First-principles data

H2 adsorbed on amorphous HfO2 with 6.7 OH per square nanometre, following O-H* + MoOF4 → O-MoOF3* + HF (1.19 nm² surface unit cell) was studied in rev-vdW-DF2//r2SCAN+rVV10 (remark: not checked against measurements; one patch of a glass that a learned potential made; the precursor's own reaction is doubtful), where its molecular E_ads, negative for exothermic adsorption equals -0.08 eV.